{"formula": "cassiterite (tin(IV) oxide)", "case": "antimony-on-tin substitution paired with a missing tin atom (Sb_Sn–V_Sn), charge -2, spin 1/2, about C1 symmetry, nucleus: Sn with 6 O at 1.94 to 2.10 Å, 4.73 Å from the atom with the most spin", "xc": "DD-PBE0 on HSE06 geometries", "remark": "not fully relaxed; the isotropic part lacks core polarization", "a_iso(¹¹⁹Sn) [MHz]": 12.0, "A_dip(¹¹⁹Sn) (A∥ = A_iso + 2A_dip) [MHz]": -1.13}